{"formula": "CaLaAuGe", "sg": "F-43m", "case": "neutral Ge interstitial, 32-atom cell", "xc": "HSE06 hybrid DFT", "D(E) averaged from about 0.4 eV below to about 0.4 eV above E_F [states/eV per atom]": 0.282}